Simulation summary

r²SCAN gives CaAlCH (R-3m, #166) (carriers: holes, per-atom: 0.05) a r2SCAN superconducting transition temperature at a doping of 0.05 holes per atom of 0.2 K, a r2SCAN superconducting transition temperature from anisotropic theory with 0.05 holes per atom of 0.2 K, a r2SCAN electron-phonon coupling constant λ at a doping of 0.05 holes per atom of 0.30 and a logarithmic average phonon frequency ω_log at 0.05 holes per atom in r2SCAN of 39.1 meV.